1. V3Ga2N (P4_132): r²SCAN volumetric mass density 7.22 g cm⁻³, energy relative to competing phases 5 meV/atom, energy of cohesion 4.77 eV atom⁻¹, total density of states (TDOS) at EF 0.45 per eV per atom [expt.: density 7.01 g/cm³ (cubic, calculated from lattice parameter)]
2. YBi6SbS12 (P2_1/m): r²SCAN+rVV10 volumetric mass density 6.29 g cm⁻³, energy relative to competing phases 16 meV/atom, energy of cohesion 3.63 eV atom⁻¹
3. Y5Pd14 (C2/m): r²SCAN volumetric mass density 9.44 g cm⁻³, energy relative to competing phases 42 meV/atom, energy of cohesion 4.95 eV atom⁻¹, total density of states (TDOS) at EF 0.29 per eV per atom
4. RuNbO4 (P-42_1m): r²SCAN volumetric mass density 6.43 g cm⁻³, energy of cohesion 6.14 eV atom⁻¹
5. Sr2InN (Cmcm): r²SCAN volumetric mass density 4.83 g cm⁻³, energy relative to competing phases 18 meV/atom, energy of cohesion 3.34 eV atom⁻¹, total density of states (TDOS) at EF 0.36 per eV per atom
6. Li2MgGa4Se8 (P-4): r²SCAN+rVV10 volumetric mass density 4.35 g cm⁻³, energy of cohesion 3.54 eV atom⁻¹
7. chi-phase W5Re24: r²SCAN volumetric mass density 20.37 g cm⁻³, energy relative to competing phases -18 meV/atom, energy of cohesion 7.63 eV atom⁻¹, total density of states (TDOS) at EF 0.83 per eV per atom
8. RbLa4As2Te3 (P6_3/mmc): r²SCAN volumetric mass density 5.60 g cm⁻³, energy relative to competing phases 31 meV/atom, energy of cohesion 4.71 eV atom⁻¹, total density of states (TDOS) at EF 0.29 per eV per atom
9. K12Ir4O17 (Pmm2): r²SCAN volumetric mass density 4.29 g cm⁻³, energy relative to competing phases 14 meV/atom, energy of cohesion 3.99 eV atom⁻¹
10. post-perovskite CaPtO3: r²SCAN volumetric mass density 8.23 g cm⁻³, energy relative to competing phases -16 meV/atom, energy of cohesion 5.05 eV atom⁻¹
11. Rh5AgSn2 (C2/m): r²SCAN volumetric mass density 11.47 g cm⁻³, energy relative to competing phases 62 meV/atom, energy of cohesion 4.80 eV atom⁻¹, total density of states (TDOS) at EF 0.78 per eV per atom
12. Ba2ScCl7 (P4_2/m): r²SCAN volumetric mass density 3.03 g cm⁻³, energy relative to competing phases 61 meV/atom, energy of cohesion 4.41 eV atom⁻¹